First-principles data

Task: estimate the optB88-vdW//rev-vdW-DF2 result for CH3CH2OH adsorbed on Ru(0001) precovered with 0.6 cymene per nm² (1.59 nm² cell, cymene: p-cymene) (remark: the same calculation in rev-vdW-DF2 missed its lab check on clean surfaces; the clean surface's cell may differ in width).
Answer: ΔE_ads relative to the clean surface (positive = weaker adsorption) 0.07 eV

Q: What does RPBE//rev-vdW-DF2 give for CH3OH adsorbed on Mo(110) precovered with 1.1 PhMe per nm² (slab cell with a surface area of 1.75 nm²) (remark: the same calculation in rev-vdW-DF2 missed its lab check on clean surfaces; the clean surface's cell may differ in width)?
A: The ΔE_ads relative to the clean surface (positive = weaker adsorption) is 0.12 eV.